Ca24NiSc12O36 [Pmmm], no spin by DFT-r2SCAN -> atomic volume 13 Å3/atom